Calculated properties

gas-phase dissociative ionization e⁻ + ZrCl2(OtBu) → ZrCl(OtBu) + Cl⁺ + 2 e⁻
functional: ωB97M-V//ωB97X-D3(BJ)
remark: not checked against measurements; a ground state's spin is unsure
reaction threshold energy from thermochemistry at 0 K: 18.42 eV